| crystal | space group | system | experiment | theory | calculated smallest direct gap [eV] |
|---|---|---|---|---|---|
| magnesium germanium diarsenide | #33 | - | - | DFT (PBEsol) | 0.778 |
| PbZn4SeTe4 | R3m | on the lattice of CdZn4SeTe4 | - | TASK | 1.731 |
| chalcopyrite AgInSe2 | I-42d | -4.5% uniaxial strain along [110], other dimensions held | unstrained AgInSe2 (chalcopyrite, I-42d): band gap 1.24 eV (300 K) | HSE03 | 0.854 |
| 1T-hafnium(IV) sulfide | - | at 8 GPa | - | GW (G0W0 from PBE) | 2.304 |
| orthorhombic lanthanum gallium oxide | #62 | - | band gap 4.4 eV (orthorhombic perovskite) | DD-RSH-CAM | 6.849 |
| Au2CdHfSe2Te2 | #42 | - | - | hybrid DFT (HSE06) | 1.410 |
| In3Al2P3As2 | #160 | at 3 GPa | - | PBE0 | 2.331 |
| Cd5HgS5Se | P3m1 | - | - | hybrid DFT (HSE06) | 1.136 |
| perovskite KZnF3 | Pm-3m | -1.5% biaxial strain in the (001) plane | - | evGW0@PBEsol | 10.04 |
| Rb2BeO2 | I4/mmm | on the lattice of K2BeO2 | - | SCAN | 3.485 |
| Ca3N2 | P-3m1 | - | Ca3N2 (α, anti-bixbyite, Ia-3): band gap 1.55 eV | mBEEF | 2.528 |
| Na5AuO2Te | #123 | - | - | TASK | 3.106 |